Simulation summary

Crystal & Symmetry & System & Theory & Remark & Result \\
\hline
NiCl$_{2}$ surface with (10$\bar{1}$4) orientation & - & ligand transfer Cl* + H(Me2amd) → Me2amd* + HCl (Me2amd = N,N'-dimethylacetamidinate), which hands Me2amd to a top Ni atom (originally bonded to 5 Cl), A = 1.44 nm² per surface cell & r2SCAN+rVV10 & the saddle may be that of another motion & Bader charge of the reacting Cl atom at the transition state -0.32 e; Bader charge of the reacting H atom at the transition state 0.35 e \\
oxygen vacancy near the a-La$_{2}$O$_{3}$/a-SiO$_{2}$ interface & - & 1.5 Å from interface 2 on the amorphous La$_{2}$O$_{3}$ side, bonded to 4 La atoms, E$_{F}$ at the valence-band top of amorphous La$_{2}$O$_{3}$, relative to molecular O$_{2}$ & HISS & one site in one model; not converged with the cell's size; not checked against measurements & E^f (q = 0) 6.42 eV \\
amorphous In-Ga-Zn-O (In:Ga:Zn = 1:2:1) & - & O atom (bonded to 2 In, 1 Ga and 1 Zn at 2.01 to 2.23 Å), quenched sample no. 7, free of defects & r2SCAN & such values missed their lab check; a learned potential made the glass & ¹⁷O QCC (C_Q) -2.05 MHz; EFG tensor asymmetry 0.83 \\
gallium arsenide (GaAs) & - & Sn dopant on an As site, charge 0, spin 1/2, about C1 symmetry, nucleus: Ga with 3 As at 2.43 to 2.45 Å and 1 Sn at 2.65 Å, 2.65 Å from the atom with the most spin & DD-PBE0 on HSE06 geometries & probably depends on the cell's size; sensitive to the k-mesh; the isotropic part lacks core polarization & gallium-69 contact hyperfine constant 54.4 MHz; dipolar hyperfine coupling T(⁶⁹Ga) (A∥ = A$_{iso}$ + 2T) 34.8 MHz \\
bond scission in Nb(CH$_{3}$)$_{3}$Cl$_{2}$* to give Nb(CH$_{3}$)$_{2}$Cl$_{2}$* and CH$_{3}$* on Si-terminated NbSi$_{2}$(10$\bar{1}$2) with a pre-existing Cl adlayer of 7.8 atoms per nm² & - & lateral cell area: 1.53 nm² & RPBE//rev-vdW-DF2 & the surface itself rearranges; an adsorbed state may be short-lived; the layer has a lower arrangement that the search missed; DFT didn't follow the whole path; the reactant is unbound in this method, so this means little & activation barrier relative to the adsorbed reactant 1.35 eV \\
amorphous-phase Ga$_{2}$O$_{3}$ & - & O atom (bonded to 3 Ga at 1.78 to 1.93 Å), quenched sample no. 6, free of defects & HSE06 on r2SCAN geometries & such values missed their lab check; a learned potential made the glass & ¹⁷O QCC (C_Q) 5.84 MHz \\
monoclinic HfO$_{2}$ & - & S dopant on an O site complexed with a S dopant on an O site, charge -1, spin 1/2, on the O site with 3 Hf at a mean 2.08 Å and the O site with 3 Hf at a mean 2.08 Å, about C1 symmetry, nucleus: Hf with 7 O at 2.04 to 2.28 Å, 3.35 Å from the atom with the most spin & DD-PBE0 on HSE06 geometries & - & atomic spin population (Voronoi partitioning) 0.059 electrons \\
amorphous In-Ga-Zn-O (In:Ga:Zn = 5:1:6) & - & O atom (neighbours In at 2.05 Å (which has 5 O), In at 2.07 Å (6 O), In at 2.08 Å (5 O)), sample 5, generated by quenching, no defect introduced, smeared by 1 eV, energy axis anchored to the peak position measured for ZnO & LAK with a full core hole on r2SCAN geometries & such values missed their lab check; a learned potential made the glass & oxygen K-edge XAS onset (0.25 Mb cross-section threshold) 531.35 eV; O K-edge absorption centroid position in the 528–548 eV window 538.31 eV; O K-edge NEXAFS peak position (1st of 3) 533.5 eV; O K-edge XAS peak position (peak 2 of 3) 537.8 eV; oxygen K-edge NEXAFS peak position (3rd peak out of 3) 540.2 eV \\
gaseous La(NEtMe)2(OH)⁻ & - & doublet, anion of: bis(ethylmethylamido)(hydroxo)lanthanum & ωB97X-D3(BJ) & - & ZPVE 6.227 eV \\
germanium vacancy close to the Ge(001)/GeO$_{2}$ interface & - & depth 3.5 Å in Ge (interface 1), site coordinated by 4 Ge & r2SCAN & one site in one model; shallow levels aren't counted; a nearby site is lower; a lower state of another sort isn't counted & ground-state charge state in the p-type limit (E$_{F}$ at the Ge VBM) -1 e; charge state of lowest formation energy at the Ge conduction band minimum -2 e \\
Co_Ni at the (011) twin boundary of MnP-type NiSi & - & substituted for the most compressed Ni atom, one solute atom per 0.66 nm² of grain boundary & r2SCAN & not checked against measurements & energy of the segregated solute minus that of the solute on a substitutional site in bulk NiSi -0.02 eV \\
RhH(PF$_{3}$)$_{3}$ + N$_{2}$O → RhH(O)(PF$_{3}$)$_{3}$ + N$_{2}$ (O transfer, gas phase) & - & - & transition-state theory with Eckart tunneling on r2SCAN-D4//ωB97X-D3(BJ) & the same calculation in ωB97M-V missed its lab check on rates; needs a change of spin, so may be far slower; a far lower saddle may exist & log10 of the singlet-channel high-pressure limiting rate coefficient in cm³ molecule⁻¹ s⁻¹ at 100 °C -35.4; log10 of the singlet-channel high-pressure limiting rate coefficient in cm³ molecule⁻¹ s⁻¹ at 200 °C -30.7; log10 of the singlet-channel high-pressure limiting rate coefficient in cm³ molecule⁻¹ s⁻¹ at 300 °C -27.6; log10 of the singlet-channel high-pressure limiting rate coefficient in cm³ molecule⁻¹ s⁻¹ at 400 °C -25.3 \\
reactant complex (RC) for the abstraction VCl$_{4}$(g) + SiCl$_{3}$(g) → VCl$_{3}$(g) + SiCl$_{4}$(g) & - & in the S = 1 spin state & ωB97M-V//ωB97X-D3(BJ) & not checked against measurements & enthalpy relative to the separated reactants at 298 K -10.2 kJ mol⁻¹ \\
SiC (polytype 4H, P63mc) with 3.8×10²⁰ cm⁻³ of In impurities at 0.781% occupancy of the Si sublattice & - & periodic supercell, dopant charge state q = 0, h site next to 4 C, undoped r2SCAN cell parameters, site point group 3m, SOC not included & LAK on r2SCAN geometries & not checked against measurements; another form is close in energy, and other methods may prefer it; its carriers are neither clearly free nor bound & total spin moment per impurity 0.65 Bohr magnetons; In local moment 0.05 Bohr magnetons; magnetic moment on the atoms neighboring In 0.17 Bohr magnetons \\
[Ir(SO$_{4}$)(H$_{2}$O)$_{5}$]+ in water & - & octahedral, singlet, ligand bound by 1 sulfuryl O; ligand, in any protonation state: sulfate & B3LYP-D4/C-PCM with 12 explicit outer waters & - & ⟨d(Ir–O_sulfuryl)⟩ 2.043 angstrom; mean Ir–O(aqua) distance 2.069 angstrom; no. of H-bonds donated to outer H₂O 8; number of hydrogen bonds accepted from outer-sphere water molecules 4 \\
Ir & Fm$\bar{3}$m, #225 & substitutional Re on the Ir site at the 1/2⟨110⟩ 60° dislocation, Burgers vector b = 1/2⟨110⟩, ξ = ⟨110⟩, glide on (111), linear defect density of 1 per 8.1 Å & PBEsol & - & distance of the lowest-energy site from the dislocation core centre 2.1 angstrom \\
C on O's site with added H near the interface of amorphous SiO2 on β-Ga2O3(-201) & - & 3.2 Å inside β-phase Ga$_{2}$O$_{3}$ from interface #1 & r2SCAN & one site in one model; the passivant doesn't stay bonded at the defect; its depth differs with its charge; this method missed its lab check & bond length O-H (q = +7) 0.967 angstrom; harmonic O-H stretching-mode wavenumber (q = +7) 3701 cm⁻¹; anharmonic O-H stretch wavenumber, charge state +7 3512 cm⁻¹; harmonic O-D bond-stretching wavenumber, charge state q = +7 2695 cm⁻¹; anharmonic O-D stretching frequency, charge state +7 2594 cm⁻¹ \\
monoclinic ZrO$_{2}$ & P2$_{1}$/c, #14 & Ti dopant on a Zr site complexed with a N dopant on an O site, energetically preferred configuration in each charge state & DD-r2SCAN & not checked against measurements & charge-state +3 relaxation volume, Fermi level pinned to the valence band edge -1.9 Å³; charge-state +3 relaxation volume, Fermi level pinned to the conduction band edge -1.0 Å³; gradient of formation energy against tensile biaxial strain, (001) plane, charge +3, p-type limit (E$_{F}$ at VBM) 82 meV/%; ∂E$_{form}$/∂ε for [100] uniaxial loading with free lateral relaxation, tensile strain positive, charge +3, Fermi energy at the VBM 56 meV/% \\
SiCl4 adsorbed on Si-terminated Mo3Si(110) precovered with 11.8 N per nm² & - & 1.35 nm² cell & r2SCAN+rVV10//rev-vdW-DF2 & the same calculation in rev-vdW-DF2 missed its lab check on clean surfaces; the surface itself rearranges; the layer rearranges into a lower form than its reference; may include a further rebuilding of the surface & adsorption energy ΔE$_{ads}$ (exothermic negative) -0.57 eV; adsorption energy relative to that on the clean surface (positive = destabilized) -0.09 eV \\
ZrSiO$_{4}$ & I4$_{1}$/amd, #141 & La dopant on a Zr site complexed with a F dopant on an O site, +1 charge state, S = 1/2, symmetry close to C1 & PBEsol on HSE06 geometries & the defect's images may have set the spin's place & summed spin population Σρ(F) 0.00 electrons; summed spin population Σρ(La) 0.01 electrons; summed spin population Σρ(O) 1.02 electrons; summed spin population Σρ(Si) -0.01 electrons; summed spin population Σρ(Zr) -0.02 electrons \\
CHCHCHCHC* dissociation to CCHCHCHC* + H* on the RuAl(110) surface exposing both Al and Ru & - & - & harmonic transition-state theory on optB88-vdW//rev-vdW-DF2 & the same calculation in rev-vdW-DF2 missed its lab check on barriers & log₁₀(k_−1/s⁻¹), reverse step, per site with θ = 1 for each reacting adsorbate, T = 300 °C 7.3 \\
gaseous WFCl3 & - & name: trichlorofluorotungsten & binary-encounter-Bethe (BEB) theory on G0W0 levels//ωB97X-D3(BJ) & not checked against measurements & Maxwellian-averaged ionization rate coefficient at an electron temperature of 2 eV 3.9e-16 m³/s; Maxwellian-averaged ionization rate coefficient at an electron temperature of 3 eV 3.2e-15 m³/s; Maxwellian-averaged ionization rate coefficient at an electron temperature of 5 eV 2.1e-14 m³/s; Maxwellian-averaged ionization rate coefficient at an electron temperature of 10 eV 1.1e-13 m³/s \\
a-InGaZnO$_{4}$ at a low density of 5.53 g/cm³ & - & O atom (bonded to 1 In and 2 Ga; 3.21 Å from the defect) at interstitial H (charge +1; as a hydroxyl; nearest metals In at 2.7 Å, In at 2.8 Å, In at 3.0 Å, Ga at 3.2 Å and Ga at 3.3 Å) & r2SCAN & such values missed their lab check; a learned potential made the glass; includes a lasting rearrangement of the glass & ¹⁷O QCC (C_Q) 5.19 MHz; EFG tensor asymmetry 0.50 \\
zinc telluride (ZnTe) & - & interstitial H complexed with interstitial H, charge 0, nearly D2d symmetry, local vibrational mode: the 3rd highest of 4, mainly a rattling of the whole H2 molecule & r2SCAN & - & deuterium isotope shift of the vibrational frequency in the harmonic approximation (both defect H atoms replaced by D) -156.0 cm⁻¹; H/D wavenumber ratio in the harmonic approximation on deuteration of both of the defect's hydrogen atoms 1.407 \\
free-standing graphene sheet with one Br atom on it and a V$_{6}$ pore (one missing hexagon) whose 6 edge atoms are replaced by N & - & - & transition-state theory on HSE06-D3(BJ) on r2SCAN+rVV10 geometries & not checked against measurements; rough, by a factor of ten or more; no tunnelling & log10 k (k in s⁻¹) for crossing the sheet's penetration barrier at 25 °C, starting from the landing site -1.7; log10 k (k in s⁻¹) for crossing the sheet's penetration barrier at 400 °C, starting from the landing site 6.0 \\
aqueous species TeF$_{2}$(OH)$_{3}$⁻ & - & distorted square-pyramidal geometry, singlet state & ωB97M-V/SMD//B3LYP-D4 with no outer waters & - & Te IAO atomic charge 2.12 e; IAO atomic charge averaged over the F ligands -0.74 e; mean partial charge per coordinated hydroxide in the intrinsic atomic orbital basis -0.54 e; max q$_{IAO}$(H) 0.402 e \\
bare (111)-oriented aluminum surface & - & ordered monolayer of the thiol C11H22S (R-SH → RS* + ½ H2, R = undec-10-enyl), 4.84 molecules/nm², 1 per cell & rev-vdW-DF2 & this kind of calculation missed its lab check; such changes were mostly too negative; a thicker slab binds a little more weakly & work function shift ΔΦ on coating -0.64 eV \\
Ti(cyclo[CCHCHCHCH])(N(CH3)2)3 adsorbed on Si/Ti-terminated C54-TiSi2(131) (axes a < b < c) & - & - & rev-vdW-DF2 & an adsorbate's ring lies on the surface, and has nearly left its metal; some starts fell apart, so it may be short-lived & intramolecular Ti–C bond length of the adsorbed species 2.12 angstrom; longest C-C bond length in the adsorbate 1.45 angstrom \\
single bismuth adatom at a close-packed step of Pt(100) & - & - & RPBE & the same calculation in r2SCAN+rVV10 missed its lab check on barriers & terrace hopping barrier, upper terrace 0.937 eV; E$_{a}$ for hopping along the step foot 0.467 eV; descent saddle-point energy for the hop mechanism, relative to the upper-edge adsorption site 1.006 eV; step-edge (Ehrlich–Schwoebel) barrier for interlayer hopping, descent saddle minus terrace saddle 0.151 eV; downhill exchange barrier at the step, from the upper edge 1.242 eV; Ehrlich–Schwoebel barrier for exchange (step-descent saddle energy minus terrace saddle energy) 0.388 eV \\
(101) face of α-cristobalite (SiO$_{2}$) bearing 4.9 single silanols (≡Si–OH) per square nanometre & - & reaction O-WCl5* + H2O → O-WCl4(OH)* + HCl (co-reactant's ligand exchange; following O-H* + WCl6 → O-WCl5* + HCl; the grafted W is bonded to one O of the surface), lateral cell size 1.63 nm² & HSE06-D3(BJ)//r2SCAN+rVV10 & not checked against measurements & binding energy of the reactant to the surface (negative if bound) -0.77 eV; reaction energy from separated reactants to separated products -0.11 eV; final-state energy with the by-product desorbed, referenced to the isolated reactants (best site found) -0.18 eV; net energy change for adsorption plus surface reaction, starting from separated reactants and excluding product desorption -0.43 eV; gaseous product desorption energy 0.33 eV \\
substitutional Bi on the Ta site in amorphous Ta$_{4}$N & - & average over sites & r2SCAN & not checked against measurements; a learned potential made the glass & substitutional formation energy referenced to bulk Bi and bulk Ta 2.10 eV \\
gas-phase silylation Rh(hfac)(CO)2 + SiH2Cl2 → Rh(SiHCl2)(CO)2 + Hhfac & - & Hhfac: hexafluoroacetylacetone (enol), hfac: hexafluoroacetylacetonate & PBE0-D3(BJ)//ωB97X-D3(BJ) & not checked against measurements & 298 K enthalpy of the transition structure for elementary step 1 of 2 on the singlet PES relative to infinitely separated reactants 42.9 kJ mol⁻¹ \\